Calculated properties

Crystal  Symmetry  Method  Result
monoclinic CaCoP  C2/m, No. 12  r2SCAN  mean Bader effective charge QB of Ca 1.39 e; mean Bader effective charge QB of Co -0.33 e; mean Bader effective charge QB of P -1.07 e
orthorhombic Lu2Ni2Al  Immm, No. 71  r2SCAN  mean Bader effective charge QB of Lu 1.44 e; mean Bader effective charge QB of Ni -1.72 e; mean Bader effective charge QB of Al 0.55 e